Q: What does rev-vdW-DF2 give for the band of the bend of OH bonded to Si (one mode per cell) at the reacting site after the step O-H* + HfCl4 → O-HfCl3* + HCl on Si(100)-(2×1) with 0.5 ML OH and 0.5 ML H (one of each on every dimer, OH all on one side of the row) (simulation cell of 1.2 nm²) (remark: not checked against measurements; the product may have lower forms)?
A: The integrated IR absorption intensity per cell, polarised along the surface normal is 15 km/mol.

Task: estimate the r²SCAN+rVV10 result for the band of the O-H stretch of hydrogen-bonded OH bonded to Si (one mode per cell) at the reacting site after the step O-H* + Ru(EtCp)(dmpd) → O-Ru(EtCp)* + Hdmpd (dmpd = 2,4-dimethylpentadienyl) on α-cristobalite SiO2(101) slab bearing 4.9 single silanols (≡Si-OH) per square nanometer of surface (simulation cell of 1.6 nm²) (remark: not checked against measurements; the product may have lower forms).
Answer: integrated IR absorption intensity per cell, polarised along the surface normal 20 km/mol